1. V_O near the GeO2/Ge(001) interface, 3.5 Å deep in the a-GeO2 layer measured from interface 2, bonded to 2 Ge: DFT-r2SCAN (remark: one site in one model; one charge is only metastable; the same calculation in HSE06 missed its lab check) thermodynamic transition level ε(+2/+1) relative to the Ge valence band maximum -0.66 eV, thermodynamic transition level ε(+2/0) relative to the Ge valence band maximum -0.86 eV, thermodynamic transition level ε(+1/0) relative to the Ge valence band maximum -1.06 eV, thermodynamic transition level ε(0/-1) relative to the Ge valence band maximum 0.59 eV, thermodynamic transition level ε(-1/-2) relative to the Ge valence band maximum 0.85 eV